1. indium gallium oxide (InGaO$_3$) in R$\bar{3}$, #148: GW (G₀W₀@r²SCAN) calculated direct gap E$_g$^dir 3.99 eV, quasiparticle weight at the valence band maximum 0.77, Z$_{CBM}$ 0.84, calculated fundamental gap including spin–orbit effects 3.79 eV, calculated SOC-corrected minimum direct gap 3.99 eV [experiment: InGaO3 (β-Ga2O3 type, C2/m): band gap = 3.3 eV (approximate)]